Computed values

When Ba5Zr2N6 in C2/c is calculated with r2SCAN, the convex hull distance ΔE_hull is 91 meV atom⁻¹, the E_coh is 4.96 eV/atom and the density is 5.15 g/cc.